## In4As3Sb (R3m), -0.5% biaxial strain in the (0001) plane
DFT (r2SCAN) results
total energy per atom referenced to zero strain: 0.525 meV atom⁻¹
mean in-plane stress σ∥ (positive = tensile): -0.563 GPa

## rhombohedral Ge₃C (R3m)
DFT (r2SCAN) results
cell volume per atom: 17.2 Å^3/atom

## Zn4SSe3 (Pmmm)
hybrid DFT (HSE06) results
electronic DOS in a window of about ±0.2 eV centered on the Fermi energy: 0.089 states/eV per atom

## monoclinic KSiH₃ (potassium silanide) (P2₁/m)
DFT (r2SCAN) results
remark: without LO-TO splitting
highest Γ-point phonon frequency: 1948 1/cm